DFT results

Li₂Mg₄NiMnO₈ [I4/mmm, no. 139], transition: Curie by r²SCAN linear response → spin-wave bandwidth (linear response) 231 meV
SmFeN₂ [P4/mmm, no. 123] by r²SCAN linear response → spin-wave bandwidth (linear response) 172 meV, Weiss temperature from linear-response exchange parameters -536 K, magnon velocity from linear response 60.2 km s⁻¹
TiVO₃ [R3c, no. 161] by r²SCAN linear response → spin-wave bandwidth (linear response) 81 meV, Weiss temperature from linear-response exchange parameters -373 K, magnon velocity from linear response 25.1 km s⁻¹, T_N^MFA (linear response) 378 K
K₂CoPdF₆ [P1̄, no. 2] by r²SCAN linear response → spin-wave bandwidth (linear response) 7 meV, Weiss temperature from linear-response exchange parameters 23 K, magnon velocity from linear response 1.1 km s⁻¹, T_N^MFA (linear response) 28 K